Computed values

We ran transition-state theory on PBEsol with r²SCAN+rVV10's prefactor on a single Mo adatom on Pd-substituted Cu(100) (Pd in 1/4 of the top layer) (remark: not checked against measurements; the added element's arrangement is assumed; the prefactor is assumed, and may be tenfold off) and found that its exchange frequency per pathway with a surface atom at 25 °C is 3300 s⁻¹, its exchange frequency per pathway with a surface atom at 100 °C is 200000 s⁻¹, its exchange frequency per pathway with a surface atom at 250 °C is 2.3e+07 s⁻¹ and its exchange frequency per pathway with a surface atom at 400 °C is 3.1e+08 s⁻¹.